We ran r²SCAN on LiZnGaGeP2S2 (P2) and found that its lattice thermal conductivity in its best direction at 300 K by the Boltzmann equation in r2SCAN is 22.97 W/(m K).
We ran r²SCAN on B1 BaPo (temperature: 300) and found that its lattice thermal conductivity in its best direction at 300 K by the Boltzmann equation in r2SCAN is 5.59 W/(m K), its mean lattice thermal conductivity with one isotope of each element at 300 K by the Boltzmann equation in r2SCAN is 5.60 W/(m K), its share of the heat-carrying phonons' scattering that is by four-phonon collisions at 300 K by the Boltzmann equation in r2SCAN is 18.6 %, its free path beyond which half of the heat is carried at 300 K by the Boltzmann equation in r2SCAN is 31.1 nm, its lattice thermal conductivity along a at 300 K by the Boltzmann equation in r2SCAN is 5.59 W/(m K) and its lattice thermal conductivity along b at 300 K by the Boltzmann equation in r2SCAN is 5.59 W/(m K).
We ran r²SCAN on BeAl2GeN4 (I-42m) (temperature: 300) and found that its lattice thermal conductivity in its best direction at 300 K by the Boltzmann equation in r2SCAN is 87.35 W/(m K), its mean lattice thermal conductivity with one isotope of each element at 300 K by the Boltzmann equation in r2SCAN is 95.63 W/(m K), its share of the heat-carrying phonons' scattering that is by four-phonon collisions at 300 K by the Boltzmann equation in r2SCAN is 1.7 %, its free path beyond which half of the heat is carried at 300 K by the Boltzmann equation in r2SCAN is 187.1 nm, its lattice thermal conductivity along a at 300 K by the Boltzmann equation in r2SCAN is 87.35 W/(m K) and its lattice thermal conductivity along b at 300 K by the Boltzmann equation in r2SCAN is 87.35 W/(m K).
We ran r2SCAN+rVV10 on Be2MgS3 (Cc, no. 9) (temperature: 300) and found that its lattice thermal conductivity in its best direction at 300 K by the Boltzmann equation in r2SCAN is 24.40 W/(m K), its mean lattice thermal conductivity with one isotope of each element at 300 K by the Boltzmann equation in r2SCAN is 23.78 W/(m K), its share of the heat-carrying phonons' scattering that is by four-phonon collisions at 300 K by the Boltzmann equation in r2SCAN is 4.7 %, its free path beyond which half of the heat is carried at 300 K by the Boltzmann equation in r2SCAN is 130.2 nm, its lattice thermal conductivity along a at 300 K by the Boltzmann equation in r2SCAN is 23.98 W/(m K) and its lattice thermal conductivity along b at 300 K by the Boltzmann equation in r2SCAN is 22.20 W/(m K).